Compound; Case; Method; Remark; Impurity segregation energy with respect to a substitutional lattice site in bulk CoSi2 (negative if bound) [eV]
S substituting Co at the Σ3 (112)[1-10] symmetric tilt GB in Fm3̄m fluorite CoSi2; Co substitutional site, 1.3 Å off the boundary plane, 1 solute/1.04 nm²; DFT-r2SCAN; not checked against measurements; 0.73